Simulation summary

monoclinic ordered HgTe0.5S0.25Se0.25 (space group Cm) was studied in Stillinger-Weber (force field), where its bulk elastic modulus equals 49 GPa.
rhombohedral Ag2 Al1 Sc4 Zn1 (space group R-3m) was studied in HSE06, where its bulk elastic modulus equals 82 GPa.
Within PET-OMat-S (machine-learned potential), tetragonal As1 Ce2 Cl2 I1 (space group P4mm) is found to have a bulk elastic modulus of 46 GPa.
tetragonal Cr2 Ni1 Pt5 (space group I4/mmm) was studied in PBEsol, where its bulk elastic modulus equals 254 GPa.
cubic Mn1 Sn3 Sr1 (space group Pm-3m) (keeping the SrMnGa3 lattice) was studied in SevenNet-l3i5 (machine-learned potential), where its bulk elastic modulus equals 104 GPa.
triclinic Ag2 Cd1 Ge1 S1 Se3 (space group P1) was studied in PET-OMAD-S (machine-learned potential), where its bulk elastic modulus equals 55 GPa.
Within MACE-MPA-0 (machine-learned potential), tetragonal Al1 Au6 Zr1 (space group P4/mmm) is found to have a bulk elastic modulus of 128 GPa.
Within rVV10, tetragonal Mn1 Ni6 Ta1 (space group P4/mmm) is found to have a bulk elastic modulus of 195 GPa.